crystal & symmetry & case & method & remark & result \\
\hline
NbTe$_{6}$Zr$_{2}$ & C2/m & - & PET-MAD-S 1.6 (machine-learned potential) & doubtful: it includes the strain energy of another functional's geometry & E$_{form}$ -0.87 eV per atom \\
Mn2Pt5Zn & Pbam & (100) surface, 13.6 Å film & HSE & - & total magnetic moment per atom 1.23 μ_B/atom \\
Zr4RuPd & P4/mmm & - & r²SCAN & - & density of states N(E) averaged over approximately E$_{F}$ ± 0.4 eV 0.760 states/eV per atom \\
InGa7P8 & Amm2 & Se substituting for P (site 3 of 4), 1 in 16 & GGA-PBEsol & - & calculated max. energy gap near E$_{F}$ 1.024 eV; calculated highest occupied to lowest unoccupied eigenvalue gap 0.000 eV \\